SrRh2Se6 (P-31m) by r²SCAN-L -> N(E) within ~0.2 eV of EF 0.438 states/eV per atom
InPS2 (R-3m) by OFR2 -> N(E) within ~0.2 eV of EF 0.238 states/eV per atom, average vF 6.499 10⁵ m/s
FeCoPd6 (P4/mmm), (001) biaxial strain, ε = -0.75% by HSE06 hybrid DFT -> N(E) within ~0.2 eV of EF 0.452 states/eV per atom, spin polarization P close to the Fermi level -55.14 %, maximum site-projected spin moment 3.807 μB
ScTe (P63/mmc), (0001) biaxial strain, ε = +2% by LAK -> N(E) within ~0.2 eV of EF 0.662 states/eV per atom, total energy per atom referenced to zero strain 4.856 meV atom⁻¹, average of the two in-plane principal stresses (tension taken as positive) 1.597 GPa